Relaxed structures from a DFT study of these cases, among others:
- the reaction HF(g) → HF(surface, split or whole) on Ge(111), with one H on each top Ge atom, after adsorbing 0.8 HF per nm²
- the removal of one surface atom as GeF(g) on Ge(111), with one H on each top Ge atom, after adsorbing 0.8 HF per nm²
- the removal of one surface atom as GeH(g) on Ge(111), with one H on each top Ge atom
- the reaction HF(g) → HF(surface, split or whole) on Ge(111), with one H on each top Ge atom, after adsorbing 1.6 HF per nm²
- the removal of one surface atom as GeF2(g) on Ge(111), with one H on each top Ge atom, after adsorbing 1.6 HF per nm²
- the reaction HF(g) → HF(surface, split or whole) on Ge(111), with one H on each top Ge atom, after adsorbing 2.4 HF per nm²
- the removal of one surface atom as GeF3(g) on Ge(111), with one H on each top Ge atom, after adsorbing 2.4 HF per nm²
- the removal of one surface atom as GeF2(g) on Ge(111), with one H on each top Ge atom, after adsorbing 2.4 HF per nm²

They can include metastable forms and reference structures, such as a clean host or a free molecule. Learned potentials proposed many of the starting structures, and made any amorphous part.

The surface at one coverage (FGe54H19), relaxed in r2SCAN+rVV10 with the first 27 atoms held:
74
Lattice="11.9997 0 0 -5.9999 10.3921 0 0 0 30" pbc="T T F"
H 0 0 2
H 4 0 2
H 8 0 2
H -2 3.464 2
H 2 3.464 2
H 6 3.464 2
H -4 6.928 2
H 0 6.928 2
H 4 6.928 2
Ge 0 0 3.541
Ge 4 0 3.541
Ge 8 0 3.541
Ge -2 3.464 3.541
Ge 2 3.464 3.541
Ge 6 3.464 3.541
Ge -4 6.928 3.541
Ge 0 6.928 3.541
Ge 4 6.928 3.541
Ge 0 2.309 4.358
Ge 4 2.309 4.358
Ge 8 2.309 4.358
Ge -2 5.773 4.358
Ge 2 5.773 4.358
Ge 6 5.773 4.358
Ge -4 9.237 4.358
Ge 0 9.237 4.358
Ge 4 9.237 4.358
Ge -0.001 2.311 6.798
Ge 3.999 2.313 6.791
Ge 7.998 2.311 6.798
Ge -2.001 5.757 6.782
Ge 2.001 5.773 6.791
Ge 5.996 5.774 6.791
Ge -4.017 9.248 6.782
Ge 0.014 9.248 6.782
Ge 3.999 9.238 6.798
Ge -2.001 8.084 7.502
Ge 2.004 1.155 7.608
Ge 5.993 1.155 7.608
Ge 9.999 1.156 7.607
Ge 0.001 4.626 7.608
Ge 3.999 4.62 7.61
Ge 7.997 4.626 7.608
Ge 1.995 8.08 7.608
Ge 6.002 8.08 7.608
H -2.002 8.085 9.052
Ge 2.002 1.141 10.044
Ge 5.996 1.141 10.044
Ge 9.999 1.157 10.043
Ge -0.013 4.63 10.044
Ge 3.999 4.621 10.046
Ge 8.011 4.631 10.044
Ge 1.985 8.09 10.044
Ge 6.014 8.09 10.044
Ge 8.002 0.004 10.827
Ge 11.996 0.004 10.827
Ge 1.991 3.461 10.807
Ge 6.007 3.461 10.807
Ge 9.999 3.463 10.827
Ge 3.999 6.939 10.807
Ge 3.999 0.132 11.028
Ge 0.113 6.865 11.029
Ge 7.886 6.865 11.029
Ge -2.001 8.085 11.403
H 1.986 3.458 12.348
H 6.011 3.458 12.347
H 3.999 6.944 12.348
H -0.002 0.003 12.367
H 8 0.003 12.367
H -2.001 3.465 12.367
H 3.999 0.649 12.482
H 0.56 6.606 12.483
H 7.438 6.606 12.483
F -2 8.085 13.177

The surface at one coverage (F2Ge54H20), relaxed in r2SCAN+rVV10 with the first 27 atoms held:
76
Lattice="11.9997 0 0 -5.9999 10.3921 0 0 0 30" pbc="T T F"
H 0 0 2
H 4 0 2
H 8 0 2
H -2 3.464 2
H 2 3.464 2
H 6 3.464 2
H -4 6.928 2
H 0 6.928 2
H 4 6.928 2
Ge 0 0 3.541
Ge 4 0 3.541
Ge 8 0 3.541
Ge -2 3.464 3.541
Ge 2 3.464 3.541
Ge 6 3.464 3.541
Ge -4 6.928 3.541
Ge 0 6.928 3.541
Ge 4 6.928 3.541
Ge 0 2.309 4.358
Ge 4 2.309 4.358
Ge 8 2.309 4.358
Ge -2 5.773 4.358
Ge 2 5.773 4.358
Ge 6 5.773 4.358
Ge -4 9.237 4.358
Ge 0 9.237 4.358
Ge 4 9.237 4.358
Ge 0 2.312 6.8
Ge 4 2.313 6.793
Ge 8 2.312 6.8
Ge -2 5.751 6.788
Ge 1.999 5.769 6.795
Ge 6.001 5.769 6.795
Ge -4.018 9.249 6.785
Ge 0.018 9.249 6.785
Ge 4 9.234 6.796
Ge -2 8.083 7.499
Ge 2.005 1.157 7.614
Ge 5.995 1.157 7.614
Ge 10 1.151 7.604
Ge 0 4.623 7.63
Ge 4 4.62 7.617
Ge 8 4.623 7.629
Ge 1.998 8.077 7.61
Ge 6.002 8.077 7.611
H -2 8.086 9.055
Ge 10 1.156 10.035
Ge 1.985 8.089 10.045
Ge 6.015 8.088 10.046
Ge 1.995 1.148 10.051
Ge 6.005 1.148 10.051
Ge -0.021 4.622 10.073
Ge 4 4.621 10.055
Ge 8.021 4.622 10.073
Ge 8.007 0.001 10.829
Ge 11.992 0.001 10.829
Ge 1.993 3.465 10.825
Ge 6.007 3.465 10.824
Ge 4 6.94 10.813
Ge 10 3.442 10.863
Ge 4 0.151 11.025
Ge 0.116 6.865 11.033
Ge 7.884 6.865 11.033
Ge -2 8.101 11.328
H 8.006 -0.001 12.369
H 11.993 0 12.369
H 9.999 3.374 12.393
H 1.997 3.453 12.364
H 6.003 3.453 12.364
H 3.999 6.949 12.354
H 4 0.627 12.492
H 0.548 6.652 12.496
H 7.453 6.65 12.496
F -2.001 8.112 13.159
F -1.997 5.633 13.497
H -1.998 6.577 13.567

The surface at one coverage (F3Ge54H21), relaxed in r2SCAN+rVV10 with the first 27 atoms held:
78
Lattice="11.9997 0 0 -5.9999 10.3921 0 0 0 30" pbc="T T F"
H 0 0 2
H 4 0 2
H 8 0 2
H -2 3.464 2
H 2 3.464 2
H 6 3.464 2
H -4 6.928 2
H 0 6.928 2
H 4 6.928 2
Ge 0 0 3.541
Ge 4 0 3.541
Ge 8 0 3.541
Ge -2 3.464 3.541
Ge 2 3.464 3.541
Ge 6 3.464 3.541
Ge -4 6.928 3.541
Ge 0 6.928 3.541
Ge 4 6.928 3.541
Ge 0 2.309 4.358
Ge 4 2.309 4.358
Ge 8 2.309 4.358
Ge -2 5.773 4.358
Ge 2 5.773 4.358
Ge 6 5.773 4.358
Ge -4 9.237 4.358
Ge 0 9.237 4.358
Ge 4 9.237 4.358
Ge -0.004 2.293 6.789
Ge 4.007 2.309 6.801
Ge 7.997 2.306 6.798
Ge -2.012 5.777 6.781
Ge 1.997 5.773 6.794
Ge 5.992 5.781 6.79
Ge -3.991 9.24 6.809
Ge 0.004 9.243 6.798
Ge 3.998 9.229 6.792
Ge -0.014 4.61 7.546
Ge 9.998 1.143 7.605
Ge 2.002 1.169 7.625
Ge 6.002 1.156 7.638
Ge 3.993 4.619 7.613
Ge 7.991 4.625 7.587
Ge -1.984 8.072 7.615
Ge 1.996 8.076 7.617
Ge 6.003 8.088 7.615
H -0.032 4.606 9.091
Ge 10.03 1.071 10.033
Ge 7.949 4.698 10.006
Ge 1.994 1.16 10.076
Ge 6.008 1.161 10.086
Ge 4.042 4.652 10.056
Ge -1.977 8.053 10.053
Ge 2.019 8.088 10.055
Ge 6.018 8.097 10.053
H 10.103 2.508 10.548
H 9.23 4.042 10.52
Ge 6.032 3.484 10.839
Ge -4.002 6.959 10.839
Ge -1.993 10.371 10.838
Ge 2.016 10.391 10.842
Ge 4.022 6.955 10.856
Ge -5.986 10.374 10.862
Ge 2.141 3.447 11.012
Ge 0.046 7.139 11.113
H -1.049 4.018 11.492
Ge 0.227 4.797 11.791
H 6.05 3.555 12.371
H 4.014 6.938 12.394
H 7.993 6.936 12.377
H -2.027 10.31 12.371
H 2.031 10.367 12.38
H 6.006 10.372 12.4
H 0.038 7.851 12.484
Ge 2.918 3.023 13.283
H 0.401 4.832 13.315
F 4.35 2.096 13.577
F 1.74 2.201 14.242
F 3.236 4.483 14.15

The surface at one coverage (F3Ge54H21), relaxed in r2SCAN+rVV10 with the first 27 atoms held:
78
Lattice="11.9997 0 0 -5.9999 10.3921 0 0 0 30" pbc="T T F"
H 0 0 2
H 4 0 2
H 8 0 2
H -2 3.464 2
H 2 3.464 2
H 6 3.464 2
H -4 6.928 2
H 0 6.928 2
H 4 6.928 2
Ge 0 0 3.541
Ge 4 0 3.541
Ge 8 0 3.541
Ge -2 3.464 3.541
Ge 2 3.464 3.541
Ge 6 3.464 3.541
Ge -4 6.928 3.541
Ge 0 6.928 3.541
Ge 4 6.928 3.541
Ge 0 2.309 4.358
Ge 4 2.309 4.358
Ge 8 2.309 4.358
Ge -2 5.773 4.358
Ge 2 5.773 4.358
Ge 6 5.773 4.358
Ge -4 9.237 4.358
Ge 0 9.237 4.358
Ge 4 9.237 4.358
Ge -0.001 2.312 6.796
Ge 3.997 2.3 6.799
Ge 8.002 2.311 6.805
Ge -1.998 5.771 6.796
Ge 1.991 5.768 6.795
Ge 6.002 5.769 6.79
Ge -3.988 9.245 6.78
Ge -0.009 9.239 6.799
Ge 3.997 9.242 6.791
Ge 6.013 8.09 7.543
Ge 1.989 1.149 7.619
Ge 10.007 1.15 7.62
Ge 6.001 1.155 7.623
Ge -0.004 4.617 7.628
Ge 3.998 4.618 7.595
Ge 7.999 4.627 7.62
Ge -2.011 8.077 7.618
Ge 1.998 8.082 7.595
H 6.06 8.118 9.081
Ge 3.997 4.558 10.03
Ge 1.945 8.11 10.031
Ge 2.001 1.147 10.058
Ge 10 1.149 10.059
Ge 5.998 1.154 10.065
Ge -0.007 4.615 10.071
Ge 7.995 4.621 10.059
Ge -2.007 8.088 10.056
Ge 2 3.446 10.829
Ge 9.976 3.451 10.818
Ge -0.019 6.938 10.828
H 5.129 7.58 10.817
Ge 8.003 0.008 10.859
Ge 6.008 3.462 10.859
Ge 3.811 6.819 10.87
Ge -2.002 10.391 10.851
Ge -0.001 0.322 11.146
Ge -3.722 6.767 11.144
H 6.97 7.522 11.334
H 6 9.204 11.338
H 2.037 3.444 12.366
H 9.969 3.446 12.358
H 5.982 3.477 12.396
H -0.008 6.972 12.365
H -2.006 10.387 12.391
H 2.004 10.369 12.396
H 0.002 0.966 12.539
H -3.165 6.45 12.538
Ge 3.534 6.642 13.26
F 2.083 5.873 13.79
F 4.779 5.742 14.045
F 3.519 8.156 14.086

The surface at one coverage (F3Ge54H21), relaxed in r2SCAN+rVV10 with the first 27 atoms held:
78
Lattice="11.9997 0 0 -5.9999 10.3921 0 0 0 30" pbc="T T F"
H 0 0 2
H 4 0 2
H 8 0 2
H -2 3.464 2
H 2 3.464 2
H 6 3.464 2
H -4 6.928 2
H 0 6.928 2
H 4 6.928 2
Ge 0 0 3.541
Ge 4 0 3.541
Ge 8 0 3.541
Ge -2 3.464 3.541
Ge 2 3.464 3.541
Ge 6 3.464 3.541
Ge -4 6.928 3.541
Ge 0 6.928 3.541
Ge 4 6.928 3.541
Ge 0 2.309 4.358
Ge 4 2.309 4.358
Ge 8 2.309 4.358
Ge -2 5.773 4.358
Ge 2 5.773 4.358
Ge 6 5.773 4.358
Ge -4 9.237 4.358
Ge 0 9.237 4.358
Ge 4 9.237 4.358
Ge -0.001 2.312 6.796
Ge 3.997 2.3 6.799
Ge 8.002 2.311 6.805
Ge -1.998 5.771 6.796
Ge 1.991 5.768 6.795
Ge 6.002 5.769 6.791
Ge -3.988 9.244 6.78
Ge -0.009 9.239 6.799
Ge 3.997 9.242 6.79
Ge 6.013 8.09 7.543
Ge 1.989 1.148 7.617
Ge 6.001 1.155 7.623
Ge 10.007 1.15 7.62
Ge -0.004 4.617 7.629
Ge 3.998 4.618 7.595
Ge 7.999 4.627 7.62
Ge -2.01 8.077 7.618
Ge 1.999 8.082 7.595
H 6.059 8.116 9.082
Ge 3.996 4.558 10.031
Ge 1.947 8.11 10.03
Ge 2.001 1.146 10.055
Ge 5.999 1.154 10.066
Ge 10 1.15 10.058
Ge -0.007 4.615 10.072
Ge 7.995 4.621 10.059
Ge -2.006 8.088 10.056
Ge 1.999 3.443 10.829
Ge 9.976 3.451 10.819
Ge -0.016 6.938 10.828
H 5.13 7.577 10.824
Ge 3.998 -0.001 10.851
Ge 8.003 0.009 10.859
Ge 6.008 3.462 10.859
Ge 3.811 6.818 10.872
Ge 0 0.32 11.142
Ge -3.718 6.765 11.147
H 6.975 7.521 11.348
H 6 9.201 11.328
H 2.035 3.435 12.365
H 9.969 3.446 12.358
H 5.982 3.478 12.396
H -0.003 6.973 12.365
H -2.007 10.389 12.391
H 2.004 10.37 12.396
H 0.004 0.958 12.538
H -3.154 6.443 12.538
Ge 3.512 6.648 13.26
F 2.093 5.808 13.771
F 4.788 5.825 14.077
F 3.398 8.166 14.071

The surface at one coverage (F4Ge54H22), relaxed in r2SCAN+rVV10 with the first 27 atoms held:
80
Lattice="11.9997 0 0 -5.9999 10.3921 0 0 0 30" pbc="T T F"
H 0 0 2
H 4 0 2
H 8 0 2
H -2 3.464 2
H 2 3.464 2
H 6 3.464 2
H -4 6.928 2
H 0 6.928 2
H 4 6.928 2
Ge 0 0 3.541
Ge 4 0 3.541
Ge 8 0 3.541
Ge -2 3.464 3.541
Ge 2 3.464 3.541
Ge 6 3.464 3.541
Ge -4 6.928 3.541
Ge 0 6.928 3.541
Ge 4 6.928 3.541
Ge 0 2.309 4.358
Ge 4 2.309 4.358
Ge 8 2.309 4.358
Ge -2 5.773 4.358
Ge 2 5.773 4.358
Ge 6 5.773 4.358
Ge -4 9.237 4.358
Ge 0 9.237 4.358
Ge 4 9.237 4.358
Ge -0.008 2.315 6.802
Ge 4.003 2.32 6.799
Ge 7.996 2.297 6.79
Ge -2.014 5.77 6.801
Ge 1.989 5.768 6.799
Ge 6 5.77 6.796
Ge 0.001 9.23 6.796
Ge 4.003 9.228 6.801
Ge -3.969 9.251 6.771
Ge 6.042 8.101 7.537
Ge 5.996 1.148 7.611
Ge 9.999 1.143 7.618
Ge 1.996 1.157 7.603
Ge -0.015 4.621 7.627
Ge 3.993 4.63 7.624
Ge 7.987 4.599 7.603
Ge -1.998 8.082 7.623
Ge 1.999 8.074 7.621
H 6.133 8.167 9.072
Ge 2.072 1.164 10.044
Ge 5.998 1.17 10.049
Ge 7.923 4.577 10.026
Ge 9.899 1.172 10.064
Ge -0.045 4.601 10.071
Ge 3.959 4.595 10.066
Ge 1.959 8.049 10.063
Ge -1.986 8.142 10.062
H 7.831 6.029 10.481
H 5.151 7.539 10.451
H -3.287 7.544 10.605
Ge 1.97 3.461 10.846
Ge 4.044 0.02 10.866
Ge 5.959 3.451 10.856
Ge 9.926 3.491 10.857
Ge -0.047 6.913 10.853
Ge 3.885 6.851 10.937
Ge 1.95 10.354 10.861
Ge -0.003 0.442 11.086
F 6.039 9.22 11.791
H 4.029 0.043 12.404
H 1.997 3.444 12.381
H 5.974 3.438 12.394
H 9.92 3.472 12.391
H -0.018 6.923 12.393
H 1.953 10.387 12.4
F -0.007 1.331 12.599
F 7.207 6.471 12.786
Ge 3.932 6.978 13.348
H 3.13 8.178 13.847
H 3.409 5.715 14.027
Ge 6.236 7.251 14.009
H 6.933 8.564 14.34
F 6.524 6.209 15.369

The surface at one coverage (F4Ge54H22), relaxed in r2SCAN+rVV10 with the first 27 atoms held:
80
Lattice="11.9997 0 0 -5.9999 10.3921 0 0 0 30" pbc="T T F"
H 0 0 2
H 4 0 2
H 8 0 2
H -2 3.464 2
H 2 3.464 2
H 6 3.464 2
H -4 6.928 2
H 0 6.928 2
H 4 6.928 2
Ge 0 0 3.541
Ge 4 0 3.541
Ge 8 0 3.541
Ge -2 3.464 3.541
Ge 2 3.464 3.541
Ge 6 3.464 3.541
Ge -4 6.928 3.541
Ge 0 6.928 3.541
Ge 4 6.928 3.541
Ge 0 2.309 4.358
Ge 4 2.309 4.358
Ge 8 2.309 4.358
Ge -2 5.773 4.358
Ge 2 5.773 4.358
Ge 6 5.773 4.358
Ge -4 9.237 4.358
Ge 0 9.237 4.358
Ge 4 9.237 4.358
Ge -0.002 2.298 6.784
Ge 4.009 2.309 6.796
Ge 8.007 2.317 6.803
Ge -2.009 5.788 6.785
Ge 1.997 5.767 6.794
Ge 6 5.776 6.795
Ge -3.994 9.228 6.8
Ge 0.001 9.243 6.8
Ge 3.993 9.23 6.799
Ge -0.019 4.612 7.543
Ge 10.006 1.148 7.615
Ge 2.003 1.154 7.592
Ge 6.01 1.161 7.626
Ge 3.999 4.617 7.614
Ge 8.003 4.632 7.614
Ge -1.987 8.084 7.635
Ge 1.989 8.07 7.619
Ge 5.997 8.084 7.615
H -0.056 4.605 9.078
Ge 2.012 1.094 10.025
Ge 7.984 4.719 10.046
Ge 10.076 1.106 10.055
Ge 6.004 1.191 10.075
Ge 4.053 4.642 10.059
Ge 1.972 8.047 10.064
Ge -1.987 8.108 10.082
Ge 5.988 8.082 10.054
H 10.142 2.542 10.585
H 9.278 4.09 10.574
Ge 4.012 0.013 10.841
Ge 2.026 10.388 10.754
Ge 2.175 3.339 10.909
Ge 6.053 3.497 10.864
H 0.836 4.078 10.915
Ge 3.99 6.941 10.869
Ge -4.011 6.991 10.854
Ge -5.969 10.355 10.868
H -0.084 5.645 10.976
Ge -0.025 7.166 11.152
H 3.947 0.042 12.374
H 6.03 3.52 12.398
H 4.004 6.919 12.406
H 7.971 6.973 12.393
H -5.945 10.369 12.403
F 2.015 10.329 12.518
Ge 2.522 3.146 13.292
Ge 0.099 7.674 13.523
F 3.997 2.411 13.798
H -0.396 9.088 13.774
H 1.544 7.52 13.967
F 1.315 2.245 14.128
F 2.533 4.68 14.085
H -0.789 6.666 14.244

The surface at one coverage (F4Ge54H22), relaxed in r2SCAN+rVV10 with the first 27 atoms held:
80
Lattice="11.9997 0 0 -5.9999 10.3921 0 0 0 30" pbc="T T F"
H 0 0 2
H 4 0 2
H 8 0 2
H -2 3.464 2
H 2 3.464 2
H 6 3.464 2
H -4 6.928 2
H 0 6.928 2
H 4 6.928 2
Ge 0 0 3.541
Ge 4 0 3.541
Ge 8 0 3.541
Ge -2 3.464 3.541
Ge 2 3.464 3.541
Ge 6 3.464 3.541
Ge -4 6.928 3.541
Ge 0 6.928 3.541
Ge 4 6.928 3.541
Ge 0 2.309 4.358
Ge 4 2.309 4.358
Ge 8 2.309 4.358
Ge -2 5.773 4.358
Ge 2 5.773 4.358
Ge 6 5.773 4.358
Ge -4 9.237 4.358
Ge 0 9.237 4.358
Ge 4 9.237 4.358
Ge -0.001 2.314 6.793
Ge 3.996 2.305 6.801
Ge 8.002 2.317 6.802
Ge -1.999 5.768 6.795
Ge 1.994 5.767 6.796
Ge 6.003 5.766 6.792
Ge -3.996 9.237 6.782
Ge -0.004 9.238 6.792
Ge 3.999 9.246 6.786
Ge 1.989 1.144 7.605
Ge 6.003 1.154 7.604
Ge 10.006 1.156 7.613
Ge -0.002 4.617 7.629
Ge 4.001 4.625 7.614
Ge 7.999 4.628 7.634
Ge -2.006 8.078 7.597
Ge 2.007 8.082 7.589
Ge 5.999 8.083 7.556
H 5.998 8.089 9.099
Ge 2.004 1.129 10.036
Ge 5.999 1.154 10.036
Ge 9.997 1.17 10.047
Ge -2.003 8.086 10.022
Ge 1.966 8.124 10.024
Ge 4.006 4.547 10.06
Ge 0.003 4.62 10.072
Ge 7.996 4.635 10.077
Ge 8.003 0.025 10.845
Ge 1.999 3.421 10.815
Ge 9.982 3.466 10.822
Ge -0.011 6.955 10.796
Ge -1.992 10.383 10.826
Ge 6.022 3.444 10.867
Ge 3.758 6.785 10.972
Ge -0.006 0.323 11.119
Ge -3.728 6.8 11.122
H 6.979 7.59 11.221
H 5.058 7.532 11.259
H 5.971 9.204 11.301
H 2.034 3.379 12.35
H -0.013 7.008 12.333
H 7.994 0.008 12.38
H 5.987 3.374 12.398
H 9.984 3.448 12.361
H -1.998 10.377 12.365
H 0.007 0.954 12.519
H -3.173 6.545 12.524
F 6.362 5.786 13.287
Ge 2.961 6.62 13.277
F 1.705 5.52 13.701
H 5.624 5.908 13.862
F 2.391 8.122 13.903
F 4.175 6.19 14.481

The surface at one coverage (F6Ge54H24), relaxed in r2SCAN+rVV10 with the first 27 atoms held:
84
Lattice="11.9997 0 0 -5.9999 10.3921 0 0 0 30" pbc="T T F"
H 0 0 2
H 4 0 2
H 8 0 2
H -2 3.464 2
H 2 3.464 2
H 6 3.464 2
H -4 6.928 2
H 0 6.928 2
H 4 6.928 2
Ge 0 0 3.541
Ge 4 0 3.541
Ge 8 0 3.541
Ge -2 3.464 3.541
Ge 2 3.464 3.541
Ge 6 3.464 3.541
Ge -4 6.928 3.541
Ge 0 6.928 3.541
Ge 4 6.928 3.541
Ge 0 2.309 4.358
Ge 4 2.309 4.358
Ge 8 2.309 4.358
Ge -2 5.773 4.358
Ge 2 5.773 4.358
Ge 6 5.773 4.358
Ge -4 9.237 4.358
Ge 0 9.237 4.358
Ge 4 9.237 4.358
Ge 0.003 2.311 6.794
Ge 4.011 2.321 6.792
Ge 8.01 2.316 6.794
Ge -2 5.775 6.795
Ge 2.01 5.776 6.796
Ge 6.008 5.778 6.797
Ge -3.986 9.247 6.787
Ge 0.019 9.235 6.792
Ge 4.009 9.242 6.797
Ge 2.011 1.164 7.586
Ge 6.008 1.155 7.579
Ge 10.002 1.157 7.626
Ge 0.005 4.623 7.586
Ge 4.007 4.628 7.617
Ge 8 4.62 7.635
Ge -1.987 8.089 7.584
Ge 2.015 8.079 7.619
Ge 6.016 8.092 7.604
Ge 1.837 1.059 10.008
Ge 6.011 1.177 9.996
F 0.854 2.808 10.043
Ge -0.163 4.522 10.009
F -1.145 6.268 10.042
Ge -2.161 7.986 10.006
Ge 5.972 8.069 10.038
F -3.159 9.727 10.045
Ge 9.952 1.128 10.075
Ge 7.952 4.596 10.088
Ge 4.037 4.66 10.055
Ge 2.041 8.114 10.059
H 4.78 0.455 10.527
H 2.798 3.95 10.594
H 0.815 7.385 10.599
Ge 7.948 0.012 10.831
Ge 5.97 3.439 10.836
H 2.884 1.668 10.933
Ge 9.897 3.404 10.897
H 0.878 5.131 10.939
Ge 4.006 6.947 10.858
Ge 7.899 6.877 10.896
H -1.115 8.6 10.929
Ge 5.898 10.334 10.893
H 9.914 3.407 12.436
H 7.92 6.905 12.431
H 5.919 10.339 12.429
Ge 5.855 3.129 13.23
F 5.53 5.458 13.24
Ge 4.452 6.954 13.24
Ge 1.936 10.221 13.239
F 6.092 1.301 13.259
F 3.342 9.032 13.328
H 5.508 7.905 13.774
H 4.487 3.157 13.893
H 0.877 9.35 13.894
H 8.534 0.922 14.113
H 7.025 3.52 14.12
H 3.394 6.506 14.238

A gas (FGeH2, net moment 1 μB), relaxed in r2SCAN+rVV10:
4
FGeH2
Ge 0.091 -0.008 -0.432
H 1.248 -0.76 0.249
H 0.017 1.482 -0.05
F -1.356 -0.715 0.233
